Calculated properties

Calculations on a (001) slab of magnesium telluride (MgTe) (about 12 Å thick, with Se for the outermost Te) with DFT (PBE) yield a calculated smallest direct gap of 1.091 eV.